DFT results

[r²SCAN+U] Li3FeCO7P in P2_1/m, monoclinic: MFA critical temperature Tc = 9.4 K
[r2SCAN] Mn3Ni5 in Cmmm, neutral Ni vacancy, site 4e at 0.25 0.25 0, Ni-rich: defect formation energy without geometry optimisation = 1.91 eV
[r²SCAN with HSE06 band edges] Ruddlesden-Popper TiSr2O4, strontium interstitial, under the most favorable growth conditions for the defect (remark: further charges may be stable): formation energy (charge +1, Fermi level at VBM) = 0.37 eV
[r²SCAN+rVV10] ZnIrBa3 in P2_1/m, monoclinic: EFG tensor eigenvalue Vzz for Ir = -15.0 ×10²¹ V/m², EFG asymmetry parameter η at the Ir site = 0.25, unsigned quadrupole coupling constant (QCC) of Ir = 295 MHz, highest pure quadrupole resonance frequency of iridium = 149 MHz
[r2SCAN] Ir2VTaCa in I-4m2, tetragonal: EFG tensor eigenvalue Vzz for Ir = -26.0 ×10²¹ V/m², EFG asymmetry parameter η at the Ir site = 0.00, unsigned quadrupole coupling constant (QCC) of Ir = 514 MHz, highest pure quadrupole resonance frequency of iridium = 257 MHz
[r2SCAN] Al5Cu2Ce in Immm, orthorhombic: small-sphere absorption in water over the 400–700 nm range = 9.9 μm²/μm³, small-sphere absorption in water over the 700–1350 nm range = 4.1 μm²/μm³
[r²SCAN + SOC] Pd6TaTi in P4/mmm, tetragonal: Ti orbital moment for magnetization along the a axis = 0.006 μB
[r²SCAN + SOC] Cu3IrNi4 in P2/c, monoclinic: Ir orbital magnetic moment (spin quantization axis along [3 0 −2]) = 0.074 μB, μ_orb of Ir (spins ∥ [1 0 0.44]) = 0.086 μB
[r²SCAN + SOC] GaCrCl2F in P4/mmm: orbital moment of Cr for c-axis magnetisation = 0.001 μB
[r2SCAN] Au4Ag2Sr3 in C2/m, monoclinic: stiffness matrix element C46 = 0.5 GPa
[r2SCAN] AlAu2Sr2 in Fdd2, orthorhombic: EFG tensor eigenvalue Vzz for Au = -25.7 ×10²¹ V/m², EFG asymmetry parameter η at the Au site = 0.35
[r2SCAN] Ir2RuV in P4/mmm, tetragonal, 193Ir Mössbauer spectrum: quadrupole splitting ΔEQ of Ir = -0.56 mm/s, EFG tensor eigenvalue Vzz for Ir = -3.43 ×10²¹ V/m², EFG asymmetry parameter η at the Ir site = 0.61
[r²SCAN+rVV10 with HSE06 band edges] rhombohedral KLaTe2(0001) covered by orthorhombic PbBr2(001) (remark: this method missed its lab check): CBM of PbBr2 relative to KLaTe2 = -1.54 eV
[r²SCAN with HSE06 band edges] HfO2 in Pca2_1, orthorhombic, substitutional silver on the hafnium site, under the most favorable growth conditions for the defect: formation energy (charge +1, Fermi level at VBM) = 3.11 eV, formation energy (charge -1, Fermi level at VBM) = 5.21 eV, formation energy (charge -2, Fermi level at VBM) = 7.27 eV, formation energy (charge -3, Fermi level at VBM) = 10.32 eV
[r²SCAN+U+rVV10 shifted to the HSE06 gap] RbCoSeCl6 in P1: direct-transition absorption coefficient α(589 nm) = 7.8 per μm
[r²SCAN + SOC] InBiS2 in C2/c, monoclinic, holes (remark: The undoped crystal's own electrons and holes change the coefficient by 10 μV/K or more up to 10²¹ per cm³ at 300 K, up to 10²¹ at 600 K and up to 10²¹ at 900 K, and the second set's often at heavier doping and lower temperature too. Those values, of which some even have their sign reversed, hang on the overlap, and on giving electrons and holes the same relaxation time. r2SCAN can close a real gap. HSE06 gives these bands no gap): S at carrier concentration 1e+21 cm⁻³ and T = 600 K = -8 uV/K
[r²SCAN with HSE06 band edges] Sc2CaO4 in Cmcm, orthorhombic, substitutional iron on the scandium site, under the most favorable growth conditions for the defect: formation energy (charge +2, Fermi level at VBM) = -1.96 eV, formation energy (charge +1, Fermi level at VBM) = -1.00 eV
[r2SCAN] Y2Rh3Pt in R-3m: EFG tensor eigenvalue Vzz for Pt = -20.5 ×10²¹ V/m², EFG asymmetry parameter η at the Pt site = 0.00
[r2SCAN] ZnAuCuRh in Pmmm, orthorhombic: EFG tensor eigenvalue Vzz for Au = 20.8 ×10²¹ V/m², EFG asymmetry parameter η at the Au site = 0.29, unsigned quadrupole coupling constant (QCC) of Au = 276 MHz, highest pure quadrupole resonance frequency of gold = 140 MHz
[r2SCAN] IrPd2In4 in I4/mmm: EFG tensor eigenvalue Vzz for Ir = 1.01 ×10²¹ V/m², EFG asymmetry parameter η at the Ir site = 0.00, unsigned quadrupole coupling constant (QCC) of Ir = 20.0 MHz, highest pure quadrupole resonance frequency of iridium = 10.0 MHz
[r2SCAN] Co2RhIr2 in Cmmm: EFG tensor eigenvalue Vzz for Ir = -6.87 ×10²¹ V/m², EFG asymmetry parameter η at the Ir site = 0.69, unsigned quadrupole coupling constant (QCC) of Ir = 136 MHz, highest pure quadrupole resonance frequency of iridium = 73.0 MHz
[r2SCAN] IrNb6Ti12 in R-3, rhombohedral, 193Ir Mössbauer spectrum: quadrupole splitting ΔEQ of Ir = -0.49 mm/s, EFG tensor eigenvalue Vzz for Ir = -3.20 ×10²¹ V/m², EFG asymmetry parameter η at the Ir site = 0.00
[r²SCAN + SOC] MnZnBi2O6 in P4mm, tetragonal: MAE density = 0.085 MJ/m³, E_MAE = 0.068 meV per magnetic atom
[r²SCAN + SOC] SnZnRhCo in F-43m, cubic: orbital moment of Rh for c-axis magnetisation = 0.000 μB, Rh orbital moment for magnetization along the a axis = 0.005 μB